When CeCuAl₃ (Fmm2) is calculated with PBEsol, the magnetization M is 0.12 μB/atom.